Computed values

r2SCAN on r2SCAN+rVV10 geometries run on clean TiN(100) slab, F atom (in C4F6; bonded to C; F-C 1.30 Å; one of 2 alike) of reacted octafluorocyclobutane (split into C4F6 (on Ti) and 2 × F (on Ti)), θ = 0.86 nm⁻² (remark: other products may be lower; a charge-transfer final state, so the main line may lie higher) finished: atoms-in-molecules (AIM) charge on F with the core vacancy present and its charge counted = -0.01 e, adsorbate Bader electron gain in the core-hole state (overstates charge transfer) = 0.80
r2SCAN on r2SCAN+rVV10 geometries run on surface-hydroxylated (0001) α-Al2O3 (areal density of bridging OH = 15.3 nm⁻²), F atom (in F4HMoO; bonded to Mo; accepting an H bond from O; one of 3 alike) of the adsorbed product of the step O-MoF5* + H2O → O-MoF4(OH)* + HF (earlier: MoF6 binds at O-H and loses F as HF), θ = 0.73 nm⁻² (remark: the product may have lower forms) finished: net Bader charge of the fluorine atom in the ground state = -0.63 e, range of initial-state F 1s core-level shifts among like atoms (max − min) = 0.24 eV